1. Sn$_{2}$Si$_{4}$GeC in Pm, monoclinic: N12 electronic density of states near the Fermi level (within about 0.4 eV) 0.143 states/eV per atom, enthalpy of mixing ΔH$_{mix}$ from the Pm end members Sn$_{2}$Ge$_{5}$C and Sn$_{2}$Si$_{5}$C -4.231 meV per atom